1. MoS2, 2D slab: revPBE+SOC (remark: without LO-TO splitting) highest Γ-point phonon frequency 453 cm⁻¹
2. VWN2 [P-3m1]: DFT (PBE) lowest zone-center optical phonon frequency (negative if imaginary) 201.8 cm⁻¹
3. BN, sheet, +0.75% biaxial strain in its plane: DFT (PBE) total energy per atom referenced to zero strain 2.858 meV/atom, avg. in-plane σ_2D (tension > 0) 2.572 N/m
4. Al3SbAs2 [P3m1, trigonal], biaxial ε_∥ = -4.5%, (0001) plane: GLLB-SC direction-averaged hole mass m_h (harmonic mean) 0.268 m_0
5. T2-MgAl2C2 [P-3m1]: DFT (PBEsol) unit-cell edge length a 3.375 Å, lattice parameter c 5.772 Å, density 2.983 g/cc, average nearest-neighbor distance ⟨d_NN⟩ 2.101 Å, shortest C–X distance (X in the first shell) 2.003 Å, longest C bond length in the first coordination shell 2.199 Å; vs observed: a = 3.377 Å
6. ordered Sn0.25Si0.75O2 [C2, monoclinic], [010] axis strained uniaxially by -1.5%: DFT (PBEsol) (remark: doubtful) direction-averaged hole mass m_h (harmonic mean) 3.863 m_0
7. ordered SnS0.5Se0.5 [Pmn21, orthorhombic]: vdW-DF heat of formation -0.6 eV atom⁻¹
8. Co2FeAl [Cmcm, orthorhombic]: EAM (force field) bulk modulus B 142 GPa
9. Ge2CTe6 [C222, orthorhombic]: MACE-MPA-0 (machine-learned potential) lowest zone-center optical phonon frequency (negative if imaginary) -30.92 cm⁻¹
10. InBiCr2O6 [R3, rhombohedral]: DFT (PBE) conduction-band effective mass 2.20 m_0
11. AgTlI2 [I4/mcm, tetragonal], biaxial ε_∥ = -1%, (001) plane: HSE06@PBE computed E_gap 1.9 eV
12. ordered Sn0.1Ge0.1Si0.8 [R3m, rhombohedral]: DFT (PBEsol) heat of formation 0.1 eV atom⁻¹
13. Sc2BN3 [P63mc, hexagonal]: DFT (PBE) conduction-band effective mass 0.37 m_0
14. MoOS [F-43m, cubic], +5.4% shear deformation between [001] and [110]: DFT-LDA largest atomic spin magnetic moment 1.611 μB
15. ordered Zr0.5Ti0.5N [R-3m, rhombohedral]: r2SCAN meta-GGA V/N 11 A^3/atom
16. KNbH3 [Pm-3m, cubic]: PET-OMat-S (machine-learned potential) shear modulus (VRH average) 38.30 GPa, Young's modulus (Voigt–Reuss–Hill average) 92.85 GPa, C11 109.0 GPa, C12 26.16 GPa, C44 36.37 GPa, highest Γ-point phonon frequency of the simulation cell 1600 cm⁻¹